DFT results

Within DD-PBE0 on HSE06 geometries, Au on the Hf site in monoclinic HfO2 [P21/c, #14] (charge -2, spin 1/2, about C1 symmetry, nucleus: O with 3 Hf at 2.13 to 2.18 Å and 1 Au at 2.23 Å, 2.23 Å from the atom with the most spin) is found to have an isotropic ¹⁷O hyperfine coupling a of -70.1 MHz, an axial ¹⁷O hyperfine coupling b (A∥ = a + 2b) of -20.6 MHz, a quadrupole coupling eQVzz/h of ¹⁷O of -2.38 MHz and a net spin on the atom (in its Voronoi cell) of 0.122 electrons.

An oxygen divacancy in α-Al2O3 [R-3c, #167] (charge +1, spin 1/2, about Ci symmetry, nucleus: O with 4 Al at 1.86 to 1.99 Å, 1.94 Å from the atom with the most spin, mean of 2 alike) was studied in r²SCAN on HSE06 geometries (remark: in a test radical the isotropic part was over 25% off the all-electron value), where its isotropic ¹⁷O hyperfine coupling a equals -13.9 MHz and its axial ¹⁷O hyperfine coupling b (A∥ = a + 2b) equals -3.54 MHz.

Zr on Si's site next to a vacancy of Si in alpha-quartz SiO2 [P3221] (charge -1, spin 1/2, about C1 symmetry, nucleus: O with 1 Si at 1.59 Å and 1 Zr at 2.10 Å, part of the defect, 2.66 Å from the atom with the most spin) was studied in DD-PBE0 on HSE06 geometries, where its isotropic ¹⁷O hyperfine coupling a equals -6.61 MHz, its axial ¹⁷O hyperfine coupling b (A∥ = a + 2b) equals -3.56 MHz, its quadrupole coupling eQVzz/h of ¹⁷O equals -3.89 MHz and its net spin on the atom (in its Voronoi cell) equals 0.017 electrons.